First-principles data

[mBEEF] V₂O₅ (vanadia) (C2/m), sheet, thickness 1 layer: EA = 6.95 eV [measured: V2O5 (Pmmn): electron affinity = 6.46 eV]
[r2SCAN meta-GGA] W3Mo2S7Se3 (Cm), sheet, 1 layer (remark: doubtful): EA = 3.80 eV
[r2SCAN meta-GGA] HgZn₂Se₃ (Cc), (010) facet, 18.5 Å thick film: EA = 4.54 eV
[r²SCAN+D3(BJ)] MgHg2Te3 (Cc), (010) surface, 20.6 Å film: EA = 4.26 eV
[vdW-DF2] Cs₂LiCrBr₆ (P3̄m1), (101̄0) facet, 12.9 Å thick film: EA = 3.82 eV
[MS0] CsAuSe₂S (C2/c), (001) facet, 10.6 Å thick film: EA = 3.01 eV
[HISS+SOC] SrAg₂S₂ (P3̄m1), (0001) facet, 20.7 Å thick film: EA = 3.14 eV
[r2SCAN meta-GGA] ordered Hg₀.₅Zn₀.₅S (Cm), (010) facet, 3.9 Å thick film: EA = 3.89 eV
[DFT (PBEsol)] BiSF, O_S defect in a sheet, 8.33% O-doped (remark: doubtful): EA = 5.04 eV
[DFT (PBEsol)] Na₂TlPS₄ (I4̄2m), (100) facet, 7.0 Å thick film: EA = 3.36 eV
[TASK] ordered LiBa₀.₅Sr₀.₅Sb (P3̄m1), (112̄0) facet, 9.7 Å thick film: EA = 1.04 eV
[HSE06 hybrid DFT] Lu₄Hf₃O₁₂ (P1̄), (001) facet, 12.4 Å thick film: EA = 1.98 eV
[vdW-DF-cx] Al₆PAs₅ (C2), (100) facet, 6.0 Å thick film: EA = 4.98 eV
[DFT (PBEsol)] ordered In₀.₂Al₀.₈P₀.₂As₀.₈ (Cm), (010) facet, 4.0 Å thick film: EA = 3.77 eV
[DFT-LDA] monoclinic sodium antimony disulfide (C2/c), (001) facet, 11.3 Å thick film: EA = 4.22 eV
[HSE06 hybrid DFT] B₃P₂As (P3m1), (112̄0) facet, 6.5 Å thick film: EA = 4.76 eV
[r²SCAN+rVV10] CuZnGaSe₃ (Cm), (010) facet, 7.9 Å thick film: EA = 3.78 eV
[DFT-LDA] Ag₂AlBO₄ (I4̄), (100) facet, 12.0 Å thick film: EA = 4.97 eV
[HSE06 hybrid DFT] MgHgS2 (Pna21), (010) surface, 4.1 Å film: EA = 3.48 eV
[HSE12] Si₂Te₂I (P1̄), sheet, layer count 4: EA = 3.14 eV
[r2SCAN meta-GGA] KInO2 (P63/mmc), (11-20) surface, 6.6 Å film: EA = 2.10 eV
[DFT-LDA] BeZnSn2As4 (I-4), (100) surface, 14.3 Å film: EA = 4.08 eV
[EV93] RbCl2F (P4/mmm), (110) surface, 16.8 Å film: EA = 3.10 eV
[HISS] trigonal potassium hexahydridosilicate, (112̄0) facet, 7.9 Å thick film: EA = 2.10 eV